Sr2YScPd4Zn4 [C2/m]
functional: DFT-HSE06
theoretical bandgap energy: 0.00 eV

CoSr2N2O8 [C2/m], under an applied pressure of 4 GPa
functional: PBEsol+DMFT
largest long-lived d-shell local moment in the paramagnetic state: 2.821 μB
highest instantaneous on-site magnetic moment of the d electrons: 2.859 μB